Simulation summary

| Crystal | Symmetry | Case | Functional | CBM depth below vacuum [eV] |
|---|---|---|---|---|
| SrMgF4 (strontium magnesium fluoride) | Cmc21 | (110) face, F termination above Sr, from the bulk band edges | HSE06 | -0.2 |